DFT results

When the gas-phase dissociative ionization e⁻ + GeMe3(OiPr) → GeMe3⁺ + OiPr + 2 e⁻ is calculated with r²SCAN-D4//ωB97X-D3(BJ) (remark: not checked against measurements), the thermochemical threshold energy at 0 K is 10.18 eV.

We ran CCSD(T)//ωB97X-D3(BJ) on the gas-phase dissociative electron attachment e⁻ + IrMe(CO)2 → Ir(CO)2⁻ + CH3 (remark: not checked against measurements) and found that its thermochemical threshold energy at 0 K is 0.21 eV.

We ran B2GP-PLYP-D3(BJ)//ωB97X-D3(BJ) on the gas-phase dissociative electron attachment e⁻ + Sn(OtBu)3 → Sn(OtBu)2⁻ + OtBu (remark: not checked against measurements) and found that its thermochemical threshold energy at 0 K is 0.85 eV.

We ran PBE0-D3(BJ)//ωB97X-D3(BJ) on electron-impact ion-pair formation from gas-phase Mo(O2CH) giving Mo⁺ + O2CH⁻ (remark: not checked against measurements) and found that its thermochemical threshold energy at 0 K is 7.37 eV.